First-principles data

Calculations on the reaction [C2F3O2]* + Ru(EtCp)2 → EtCp* + [C2F3O2]Ru(EtCp) (Ru(EtCp)2 = bis(ethylcyclopentadienyl)ruthenium) at a full inhibitor layer of CF3COOH (bound by CF3COOH + OH* → C2O2F3* + H2O; 3.4 per nm²), less one molecule per cell, on amorphous SiO2 with 4.1 OH per nm² (1.45 nm² cell, gas at 10 Pa) with transition-state theory on optB88-vdW//r2SCAN+rVV10 (remark: not checked against measurements; a higher saddle may lie on the way; from a constrained structure, not a true saddle; one patch of a glass that a learned potential made; the slab has a lower form; with estimated vibrations) yield a log10 k_fwd (k_fwd in s⁻¹, adsorbed reactant) at 250 °C of -12.8.